Calculated properties

MgIn₂Se₄ [I-42m, No. 121], sulfur at the selenium position, 12.5% S-doped by GGA-PBEsol → theoretical max. energy gap near EF 1.000 eV, theoretical energy gap between occupied and unoccupied states 1.000 eV
VMoO₅ [P4/n, No. 85], hafnium at the molybdenum position, 1 out of 4 by GGA-PBEsol → density of states N(E) averaged over approximately EF ± 0.4 eV 0.217 states/eV per atom, total spin magnetic moment of the cell 0.000 Bohr magnetons, maximum spin magnetic moment on a single atom 0.000 Bohr magnetons
Sc₃Pd₂Ni [P4/mmm, No. 123], neutral interstitial oxygen, supercell size: 24 atoms by PBEsol+DMFT → largest long-lived d-shell local moment in the paramagnetic state 0.062 Bohr magnetons, largest equal-time local magnetic moment of any d shell 1.024 Bohr magnetons
CsKMgPb [P21/m], Li substituting for Mg, 1 in 8 by B1WC (remark: doubtful: the result may have an error that comes from the set-up or the analysis) → maximum spin magnetic moment on a single atom 0.146 Bohr magnetons
TaSe₂, neutral selenium-on-tantalum antisite defect in a sheet, Se-rich limit, 36-atom supercell by r²SCAN → defect formation enthalpy ΔHf 0.55 eV
AgAl [P3m1, No. 156], zinc at the aluminum position (site 1 of 3), 8.33% Zn-doped by r²SCAN → density of states N(E) averaged over approximately EF ± 0.4 eV 0.288 states/eV per atom
NiAl3 [Pnma], As substituting for Al (3-fold site), 1 in 24 by r²SCAN → ΔE_sub 0.89 eV
SrSc₂In₃ [P4/mmm, No. 123], (101) facet, 13.8 Å thick film by HSE → density of states N(E) averaged over approximately EF ± 0.2 eV 0.516 states/eV per atom
Sc₃Pd₁₂Sb [P4/mmm, No. 123], neutral scandium vacancy (site 1 of 2), 32-atom cell, μi = μi(pure element) by r2SCAN+SOC (remark: doubtful: it includes the strain energy of another functional's geometry) → defect formation enthalpy ΔHf 5.10 eV
Y10In3Te3 [P-62m], neutral In-on-Te antisite, 32-atom cell, from the pure elements by r²SCAN → defect formation enthalpy ΔHf 1.38 eV
La₂Zn₄Ga₃Sn [C222, No. 21], strontium at the lanthanum position, 1 out of 6 by GGA-PBEsol → density of states N(E) averaged over approximately EF ± 0.4 eV 0.298 states/eV per atom
NaZr2VF11 [C2/m], O substituting for F (site 4 of 5), 1 in 22 by LC-ωPBE (remark: doubtful) → theoretical max. energy gap near EF 5.034 eV
PbB₄O₇ [Pmn2₁, No. 31], phosphorus at the oxygen position (site 1 of 4), 1 out of 28 by HSE → ΔE_sub 7.28 eV
Sr₅Ge₂Si [I4/mcm, No. 140] by r2SCAN-L → density of states N(E) averaged over approximately EF ± 0.4 eV 0.504 states/eV per atom
WRh₅ [P-62m, No. 189] by rMS-RPBEl → density of states N(E) averaged over approximately EF ± 0.2 eV 1.035 states/eV per atom
BaInTeO6 [P312], (11-20) surface, 10.9 Å film by MS0 → work function 7.21 eV
ZrTi₂Re₈Al [P3m1, No. 156] by r²SCAN → formation energy from the elements -0.25 eV atom⁻¹
Nb₅Mo₄Al [P4/mmm, No. 123] by MS-B86bl → density of states N(E) averaged over approximately EF ± 0.2 eV 0.554 states/eV per atom
CaAsN [P2₁/m, No. 11], neutral arsenic vacancy, supercell size: 48 atoms by r²SCAN (remark: doubtful: the moment doesn't fit the electron count, so bands are partly filled on this k-mesh) → total spin magnetic moment of the cell 1.167 Bohr magnetons, maximum spin magnetic moment on a single atom 0.508 Bohr magnetons
Y3ScO6 [R-3], Ga substituting for Sc (site 1 of 2), 1 in 4 by r2SCAN+rVV10 → ΔE_sub 4.43 eV
CeCo4B4-type YRh₄B₄, nitrogen at the boron position, 1 out of 16 by GGA-PBEsol → density of states N(E) averaged over approximately EF ± 0.4 eV 0.387 states/eV per atom
Sn₃Ge₅ [Fmm2, No. 42], silicon at the germanium position (site 2 of 3), 1 out of 20 by r²SCAN → ΔE_sub 0.19 eV
MgLaPd2Ge2 [P-3m1] by SevenNet-l3i5 (machine-learned potential) → formation energy from the elements -0.78 eV atom⁻¹
MnPO4 [Pnma] by PBEsol+DMFT (remark: not the ground state) → largest long-lived d-shell local moment in the paramagnetic state 3.920 Bohr magnetons, largest equal-time local magnetic moment of any d shell 3.991 Bohr magnetons